{"formula": "MgZnO₂", "sg": "Pmc2₁", "xc": "PBE+D3(BJ)", "formation energy [eV/atom]": -2.12}